Calculations on Sc2ZnSi in P21/m with DFT-r2SCAN yield a Bader volume averaged over Sc sites of 12.3 Å³, a Bader volume averaged over Zn sites of 23.8 Å³ and a Bader volume averaged over Si sites of 27.4 Å³.
With DFT-r2SCAN, we obtain for V5Fe4Ru in P4/mmm a ħω_p of 4.69 eV, a r.m.s. Fermi speed of 3.27 ×10⁵ m/s, a product of resistivity and mean free path of 7.80 ×10⁻¹⁶ Ω m², a smallest principal plasma frequency of 3.93 eV, a maximum plasma frequency of 5.03 eV and a figure of merit ρλ along the optimal transport axis of 6.85 ×10⁻¹⁶ Ω m².
With DFT-r2SCAN, we obtain for Sc3CSbN in P-3m1 a D(E_F) with spin-orbit interaction of 0.23 per eV per atom.
Calculations on Y6NiBi2 in P-62m with r²SCAN+rVV10 yield an E_f of -0.6 eV/atom.
With r²SCAN+rVV10, we obtain for Ba2MgP2 in Ibam a Mg quadrupolar coupling constant C_Q (absolute value) of 2.11 MHz, a highest NQR transition frequency for Mg of 0.558 MHz, a V_zz(P) of 0.95 ×10²¹ V/m² and a phosphorus electric field gradient (EFG) asymmetry parameter of 0.99.
With DFT-r2SCAN, we obtain for Hf2Pd4Cu3 in C2/m a mean atoms-in-molecules (AIM) charge on Hf of 1.76 e, a mean atoms-in-molecules (AIM) charge on Pd of -0.74 e and a mean atoms-in-molecules (AIM) charge on Cu of -0.19 e.
With DFT-r2SCAN, we obtain for Y2PtGa10 in I4/mmm a V_zz(Y) of 2.85 ×10²¹ V/m² and an yttrium electric field gradient (EFG) asymmetry parameter of 0.00.
Calculations on LuOs2Si2 in I4/mmm with DFT-r2SCAN yield a R at λ = 450 nm of 35 %, a R at λ = 550 nm of 36 %, a R at λ = 633 nm of 41 % and a R at λ = 650 nm of 45 %.
Calculations on C12H10Br2CdN4S4 in P21212 with r²SCAN+rVV10 yield an E_f of -0.1 eV/atom.
Calculations on Pd5Ag2Au5 in C2/m with DFT-r2SCAN yield a Bader volume averaged over Pd sites of 15.6 Å³, a Bader volume averaged over Ag sites of 15.0 Å³ and a Bader volume averaged over Au sites of 17.6 Å³.
With DFT-r2SCAN, we obtain for ZrRhAu2 in P4/nmm a maximum ρλ over the transport axes of 12.7 ×10⁻¹⁶ Ω m².
Calculations on TlMnBr2F in P4/mmm with r²SCAN+U+rVV10 yield a magnetization M of 0.0 Bohr magnetons per atom.